First-principles data

Calculations on TlGaAl₃As₅ (Imm2) with DFT-PBEsol yield a cell volume per atom of 24.1 A^3/atom.